Calculated properties

Compound; Case; Functional; Remark; O 1s XPS peak position on a binding-energy scale zeroed at the adsorbate-free surface's vacuum level and calibrated with one measured line [eV]; O 1s core-level shift with respect to the substrate line [eV]
α-cristobalite SiO2(101) surface with 4.9 single silanol groups per nm²; "surface O atom (bonded to H and Si, and to Al of the adsorbate; 0.1 Å above the adsorbate-free surface's top heavy atom) beside intact adsorbed Al(NMe2)3, at a coverage of 0.61/nm²"; PBEsol ΔSCF on r2SCAN+rVV10 geometries; "its lab check passed, but had no case like this; at best metastable, as a reacted form is lower"; 539.83; 1.89